Simulation summary

formula  symmetry  system  theory  ionization energy [eV]
triclinic ZnInGaTe3S  P1  (001) surface plane, half a plane of Ga termination above 2 Te, from the bulk band edges  HSE  5.39